Simulation summary

Within PET-OMAD-S (machine-learned potential), CaTaP2 (#166) is found to have a stiffness matrix element C44 of 87.04 GPa, a νH of 0.243, a longitudinal acoustic velocity (polycrystalline average) of 5.444 km s⁻¹, a speed of sound (shear waves, polycrystal) of 3.172 km s⁻¹ and a ΘD (elastic) of 394.5 K.